First-principles data

Task: estimate the LAK on r²SCAN geometries result for an H atom (neighbours Ga at 1.59 Å (which has 3 O), Zn at 2.18 Å (4 O); nearest O at 2.60 and 2.64 Å) at an O vacancy holding two H (charge 0; as two H on metals; the missing O was bonded to 1 In, 1 Ga and 1 Zn; nearest metals Ga at 1.9 Å, Zn at 2.3 Å, In at 2.5 Å, Ga at 2.8 Å and Ga at 3.1 Å) in amorphous InGaZnO4 (remark: such values missed their lab check, which had only other elements; a learned potential made the glass; includes a lasting rearrangement of the glass).
Answer: ²H quadrupole coupling constant C_Q 0.071 MHz and electric-field-gradient (EFG) asymmetry η 0.16